DFT results

We ran r²SCAN on K2MoO3S (C2/m, #12) and found that its bandgap pressure coefficient α_P is -34.3 meV/GPa, its theoretical slope of E_g versus the natural logarithm of volume is 0.87 eV, its theoretical volume deformation potential of the minimum direct band gap is 1.17 eV and its hydrostatic bulk modulus is 25.3 GPa.
When Ni14GaSn (P4/mmm, #123) is calculated with r²SCAN, the single-crystal elastic constant C11 is 341 GPa, the single-crystal elastic constant C12 is 97.9 GPa, the single-crystal elastic constant C13 is 167 GPa, the single-crystal elastic constant C33 is 272 GPa, the single-crystal elastic constant C44 is 119 GPa and the single-crystal elastic constant C66 is 60.5 GPa.
When V4Ru5Ir (C2/m, #12) is calculated with r²SCAN, the CIE 1976 lightness is 85, the a* is 1, the b* is -2 and the chroma C* is 2.
We ran r²SCAN on Ta2NiRu5B2 (P4/mbm) and found that its average Bader volume of Ta is 12.6 Å3, its average Bader volume of Ni is 10.8 Å3, its average Bader volume of Ru is 15.0 Å3 and its average Bader volume of B is 7.1 Å3.